With GGA-PBE, we obtain for MoTiC2 (R-3m) a mass density of 6.812 g cm⁻³, an avg. NN distance r_NN of 2.166 Å, a length of lattice vector a of 3.060 Å, a unit-cell parameter c of 15.14 Å and an avg. NN distance at the Mo site (6 neighbors) of 2.180 Å.
With GGA-PBEsol, we obtain for Fe2 Ho1 Sn2 (#139) a mass density of 8.677 g cm⁻³, an avg. NN distance r_NN of 2.691 Å, a length of lattice vector a of 4.094 Å, a unit-cell parameter c of 11.74 Å and an avg. NN distance at the Fe site (4 neighbors) of 2.560 Å.
With rVV10, we obtain for Ge2Au2Te5 (P-3m1) (P-3m1 order with 0% unlike pairs) a mass density of 7.934 g cm⁻³, an avg. NN distance r_NN of 2.919 Å, a length of lattice vector a of 4.231 Å and a unit-cell parameter c of 31.79 Å.
With GGA-PBEsol, we obtain for Mg2 Se5 Zn3 (#160) a mass density of 4.461 g cm⁻³, an avg. NN distance r_NN of 2.470 Å, a length of lattice vector a of 4.056 Å, a unit-cell parameter c of 50.14 Å and an avg. NN distance at the Se site (4 neighbors) of 2.492 Å.